Computed values

bare (110) face of W, one impact of a neutral 15 eV Ar atom, perpendicular incidence, nominal impact point 0.1 Å from the midpoint of the top layer's widest interatomic gap, incidence axis 1.57 and 1.73 Å from W atoms in that layer, T_s = 0 K, depth zero at the host's topmost atom and increasing into the bulk by r²SCAN molecular dynamics (remark: one trajectory, not a mean) -> kinetic energy of the projectile at t = 52.1 fs 0.31 eV, kinetic energy of the projectile at t = 70.2 fs 5.10 eV, kinetic energy of the projectile at t = 82.6 fs 6.39 eV, kinetic energy of the projectile at t = 94.1 fs 6.74 eV, kinetic energy of the projectile at t = 105.5 fs 6.80 eV
bare Pt(111), one impact of a neutral 14.3 eV Xe atom, incident at 45° from the normal, on a line that passes 1.08 Å from Pt at the top and 1.87 Å from Pt at the top, slab at 0 K, depths below the host's highest atom, negative above it by r²SCAN molecular dynamics (remark: one trajectory, not a mean) -> kinetic energy of the projectile at t = 1.3 fs 14.37 eV, kinetic energy of the projectile at t = 16.5 fs 14.41 eV, kinetic energy of the projectile at t = 30.6 fs 14.42 eV, kinetic energy of the projectile at t = 44.8 fs 14.28 eV, kinetic energy of the projectile at t = 59 fs 13.64 eV, kinetic energy of the projectile at t = 73.9 fs 11.92 eV
bare Si(100), with buckled dimers (p(2×2)), one impact of a neutral 25 eV Ar atom, incident along the normal, aimed at a point 0.1 Å from the middle of the widest gap between the top atoms, on a line that passes 2.00 Å from Si 1.4 Å below the top and 0.10 Å from Si 2.7 Å below the top, slab at 0 K, depths below the host's highest atom, negative above it by r²SCAN molecular dynamics (remark: one trajectory, not a mean) -> kinetic energy of the projectile at t = 36 fs 7.10 eV, kinetic energy of the projectile at t = 50.5 fs 0.51 eV, kinetic energy of the projectile at t = 214.5 fs 0.09 eV, kinetic energy of the projectile at t = 382.5 fs 0.16 eV, kinetic energy of the projectile at t = 547.5 fs 0.58 eV, kinetic energy of the projectile at t = 682.5 fs 0.81 eV